| compound | case | functional | remark | result |
|---|---|---|---|---|
| SiH2(NEt2)2 adsorbed on bare bixbyite Y2O3(111) | 0.52 intact molecules per nm² | RPBE-D3//r²SCAN+rVV10 | not checked against measurements | adsorption energy (negative if bound) -1.95 eV |
| TiCl4 adsorbed on hydroxylated wurtzite ZnO(0001), with 5.6 bridging OH per nm² | coverage 0.92 per nm², intact | RPA+rSE@PBEsol//r²SCAN+rVV10 | not checked against measurements; the slab has an unscreened polarization field; a bond of the surface opens | adsorption energy (negative if bound) -3.49 eV |
| SiH<sub>2</sub>Cl<sub>2</sub> on Si-terminated C54-TiSi<sub>2</sub>(111) | - | RPBE//rev-vdW-DF2 | the same calculation in rev-vdW-DF2 missed its lab check; some starts fell apart, so it may be short-lived | adsorption energy (negative if bound) 0.35 eV; formation energy (against HCl(g), SiH4(g) and H2(g)) -1.07 eV |
| TiCl<sub>3</sub> adsorbed on the Si-terminated TiSi(210) surface (b < c < a) | - | optB88-vdW//rev-vdW-DF2 | the same calculation in rev-vdW-DF2 missed its lab check | adsorption energy (negative if bound) -3.17 eV; formation energy (against Ti(s), HCl(g) and H2(g)) -6.09 eV |
| MoO<sub>2</sub>I<sub>2</sub>* on Si-terminated Mo<sub>5</sub>Si<sub>3</sub>(110) | - | optB88-vdW//rev-vdW-DF2 | the same calculation in rev-vdW-DF2 missed its lab check | adsorption energy (negative if bound) -3.36 eV; formation energy (against Mo(s), HI(g), H2O(g) and H2(g)) -4.27 eV |
| Al(NMe2)3 adsorbed on hydroxylated monoclinic HfO2(-111), with 2.3 terminal OH and 2.3 bridging OH per nm² | 0.76 intact molecules per nm² | RPBE-D3//r²SCAN+rVV10 | not checked against measurements; counts from the monomer, though the vapour can be largely dimers | adsorption energy (negative if bound) -3.03 eV |
| α-quartz SiO2(0001) (9.7 geminal silanols per nm²) with adsorbed TiI4 | non-dissociative adsorption, θ = 0.70 nm⁻² | ωB97M-V//r²SCAN+rVV10 | the same calculation in r2SCAN+rVV10 missed its lab check | adsorption energy (negative if bound) -0.77 eV |
| HfCp2Cl2 adsorbed on bare monoclinic WO3(001) | coverage 0.92 per nm², intact | ωB97M-V//r²SCAN+rVV10 | not checked against measurements; at best metastable, as a reacted form is lower in r2SCAN+rVV10 | adsorption energy (negative if bound) -1.22 eV |
| adsorbed O<sub>2</sub> on Ni/Si-terminated NiSi(111) | - | RPBE//rev-vdW-DF2 | the same calculation in rev-vdW-DF2 missed its lab check | adsorption energy (negative if bound) -2.51 eV; formation energy (against H2O(g) and H2(g)) 2.21 eV |
| EtSH adsorbed on bare W(110) | coverage 0.88 per nm², intact | r²SCAN+rVV10 | this method missed its lab check; at best metastable, as a reacted form is lower in r2SCAN+rVV10 | adsorption energy (negative if bound) -2.02 eV |
| MoO2Cl2 adsorbed on Si(100)-(2×1), with one NH2 and one H on each dimer, and every NH2 on the same side of the row | coverage 0.85 per nm², intact | HSE06-D3//r²SCAN+rVV10 | not checked against measurements; at best metastable, as a reacted form is lower in r2SCAN+rVV10 | adsorption energy (negative if bound) -1.35 eV |
| phenol adsorbed on bare α-Al2O3(0001) | coverage 0.73 per nm², intact | ωB97M-V//r²SCAN+rVV10 | - | adsorption energy (negative if bound) -1.86 eV |
| Cu(iPr-amd) adsorbed on Al-terminated θ-CuAl2(001) precovered with 6.6 CH3 per nm² | 1.83 nm² cell, iPr-amd: N,N'-diisopropylacetamidinate | r²SCAN+rVV10//rev-vdW-DF2 | the same calculation in rev-vdW-DF2 missed its lab check on clean surfaces; the surface itself rearranges; the layer rearranges into a higher form than its reference, and a lower one may exist | adsorption energy (negative if bound) -3.60 eV; change in adsorption energy from the clean surface (positive if weaker) 1.07 eV |
| Sn(NMe2)4 adsorbed on a free sheet of graphene | 0.77 intact molecules per nm² | r²SCAN+rVV10 | not checked against measurements | adsorption energy (negative if bound) -0.70 eV |
| cyclo-C(CH<sub>2</sub>CH<sub>3</sub>)CH<sub>2</sub>CH<sub>2</sub>CH<sub>2</sub>CH<sub>2</sub>CH adsorbed on Mo(111) | - | optB88-vdW//rev-vdW-DF2 | the same calculation in rev-vdW-DF2 missed its lab check | adsorption energy (negative if bound) -1.41 eV; formation energy (against CH4(g) and H2(g)) 4.91 eV |
| ZrCl4 adsorbed on bare Pd(111) | coverage 0.95 per nm², intact | r²SCAN+rVV10 | this method missed its lab check | adsorption energy (negative if bound) -2.39 eV |
| BCl<sub>3</sub> on a Ge(100)-(2×1) slab whose dimers each hold one OH and one H, with all OH on the same side of the row | 0.78 intact molecules per nm² | HSE06-D3//r²SCAN+rVV10 | not checked against measurements; at best metastable, as a reacted form is lower in r2SCAN+rVV10 | adsorption energy (negative if bound) -1.51 eV |
| SiCl<sub>4</sub> adsorbed at the bare (10-10) face of β-Si<sub>3</sub>N<sub>4</sub> | 0.76 intact molecules per nm² | ωB97M-V//r²SCAN+rVV10 | not checked against measurements; at best metastable, as a reacted form is lower in r2SCAN+rVV10 | adsorption energy (negative if bound) -0.87 eV |
| RuF3 on the Al-terminated (100) surface of RuAl precovered with 7.4 C/nm² | 1.07 nm² surface supercell | RPBE//rev-vdW-DF2 | the same calculation in rev-vdW-DF2 missed its lab check on clean surfaces; the surface itself rearranges; the layer rearranges into a lower form than its reference; the layer has a lower arrangement that the search missed; the search may have missed a lower arrangement of the layer | adsorption energy (negative if bound) -5.28 eV |
| PH<sub>3</sub> on the GaN(0001) surface with 3/4 ML OH and 1/4 ML H<sub>2</sub>O on the top Ga atoms | 0.95 intact molecules per nm² | RPBE-D3//r²SCAN+rVV10 | not checked against measurements; the slab has an unscreened polarization field; the surface is metastable, as it has a lower form | adsorption energy (negative if bound) -0.25 eV |
| CH<sub>3</sub>CCH adsorbate on Co(0001) | - | RPBE//rev-vdW-DF2 | the same calculation in rev-vdW-DF2 missed its lab check | adsorption energy (negative if bound) -1.75 eV; formation energy (against CH4(g) and H2(g)) 3.22 eV |
| Ru(Me-amd)2(CO)2 adsorbed on Ru/Si-terminated CsCl-type RuSi(110) | Me-amd: N,N'-dimethylacetamidinate | rev-vdW-DF2 | this method missed its lab check | adsorption energy (negative if bound) -0.98 eV; formation energy (against Ru(s), CH4(g), NH3(g), H2O(g) and H2(g)) 12.17 eV |
| thiophene adsorbed on amorphous Si2N2O with 1.7 NH2, 3.4 OH and 3.4 NH per nm² | 0.85 intact molecules per nm² | HSE06-D3//r²SCAN+rVV10 | not checked against measurements; one small patch, and a learned potential made the glass; the surface is metastable, as it has a lower form | adsorption energy (negative if bound) -0.63 eV |
| RhCl(CO)<sub>2</sub> on Si-terminated RhSi(011) (MnP prototype, axes b < a < c) | - | RPBE//rev-vdW-DF2 | the same calculation in rev-vdW-DF2 missed its lab check | adsorption energy (negative if bound) -2.00 eV; formation energy (against Rh(s), CH4(g), H2O(g), HCl(g) and H2(g)) 2.64 eV |